DFT results

CuAl in C2/m, Al vacancy, the 4i Al site whose nearest neighbor is Cu at 2.43 Å, cell with β = 125° / PBEsol + dilute-defect thermodynamics (remark: not checked against measurements) / effective E_f of the defect in stoichiometric material at low T 1.49 eV
Al3V in I4/mmm, #139, Al monovacancy (v_{Al}), D0_22-ordered, aluminum site at Wyckoff 2b / r2SCAN + dilute-defect thermodynamics (remark: not checked against measurements; its electronic state is unsure) / effective E_f of the defect in stoichiometric material at low T 1.93 eV
Cu2Al3 in P-3m1, interstitial Cu / RPBE + dilute-defect thermodynamics (remark: not checked against measurements; defects are too plentiful for the dilute model) / effective E_f of the defect in stoichiometric material at low T 0.31 eV
Al5Mo in R-3c, Al on Mo's site / PBEsol + dilute-defect thermodynamics (remark: not checked against measurements) / effective E_f of the defect in stoichiometric material at low T 0.93 eV
CaSi in Cmcm, Si vacancy / r2SCAN + dilute-defect thermodynamics (remark: not checked against measurements) / effective E_f of the defect in stoichiometric material at low T 1.42 eV
Pd2Al3 in P-3m1, Pd vacancy / PBEsol + dilute-defect thermodynamics (remark: not checked against measurements) / effective E_f of the defect in stoichiometric material at low T 0.91 eV
Al2La in Fd-3m, La vacancy / RPBE + dilute-defect thermodynamics (remark: not checked against measurements) / effective E_f of the defect in stoichiometric material at low T 1.28 eV
LaSi2 in I41/amd, #141, La monovacancy (VLa) / PBEsol + dilute-defect thermodynamics (remark: not checked against measurements) / effective E_f of the defect in stoichiometric material at low T 1.02 eV